trigonal La3Rh9P2 [#164], neutral V_La center (site 2 of 2), cell size N_atoms = 28
functional: vdW-DF
density of states N(E) averaged over approximately EF ± 0.4 eV: 0.808 states/eV per atom

Mn2Rh6B [Fm-3m]
functional: HSE06
remark: doubtful: it includes the strain energy of another functional's geometry
formation enthalpy: -0.43 eV atom⁻¹

Sc3Ga3Al2N8 [P-4], neutral Sc-on-Ga antisite (site 2 of 2), 32-atom cell
functional: r2SCAN
average nearest-neighbor outward relaxation at the defect site: 0.089 Å
greatest distance moved by any host atom: 0.095 Å

AgCu3, (110)-cut slab, approx. thickness: 8 Å, orientation: {100} (parent cubic basis), substitution: In for outermost Ag
functional: r2SCAN
density of states N(E) averaged over approximately EF ± 0.2 eV: 0.353 states/eV per atom

paramontroseite vanadium dioxide
functional: PBEsol
magnetic moment per atom: 0.33 μB/atom

monoclinic Mo3Ge4Si2 [#12]
functional: optB88-vdW
density of states N(E) averaged over approximately EF ± 0.4 eV: 0.204 states/eV per atom

trigonal BaSi2 [P-3m1], neutral Ni interstitial, 54-atom cell
functional: r²SCAN+rVV10
density of states N(E) averaged over approximately EF ± 0.4 eV: 0.290 states/eV per atom

monoclinic ordered Sc0.5Al0.5N [#6], Ga_Al center (site 3 of 4), 1 out of 8
functional: PBEsol
energy of substitution: 1.81 eV

rhombohedral Sn2HfSiO6 [#146], two-dimensional crystal, 4-layer stack
functional: HSEsol
remark: doubtful
conduction band minimum below the vacuum level: 2.19 eV

Sb4Te3 [R-3m], Be substituting for Sb (6-fold site), 1 in 16
functional: HSE06
computed electronic gap between occupied and empty levels: 0.000 eV

Pb2Hf5ZrO14 [Pm]
functional: SevenNet-l3i5+D3(BJ) (machine-learned potential)
formation enthalpy: -3.10 eV atom⁻¹

tetragonal CaPd2Au4 [#139], (101) surface plane, 4.2 Å thick
functional: PBEsol+DMFT
computed bandgap: 0.00 eV

orthorhombic NbMo3S4Se4 [#25]
functional: GFN1-xTB (tight binding)
remark: doubtful: it relaxed to a cell whose proportions differ from the given one's by over 8%
density of states N(E) averaged over approximately EF ± 0.4 eV: 0.402 states/eV per atom

cubic Ta3Sn [#223], Mg_Sn center, 1 out of 8
functional: r2SCAN
unit cell dimension a: 5.291 Å
mean distance between the dopant and its 12 nearest neighbours: 2.946 Å
ΔV/V (per-atom volumes): -0.154 %

4H hexagonal elemental silver, Si_Ag center (site 1 of 2), 1 out of 36
functional: BEEF-vdW
density of states N(E) averaged over approximately EF ± 0.4 eV: 0.272 states/eV per atom

monoclinic MnRuBi4 [#10]
functional: vdW-DF-cx
remark: doubtful: it includes the strain energy of another functional's geometry
formation enthalpy: 0.28 eV atom⁻¹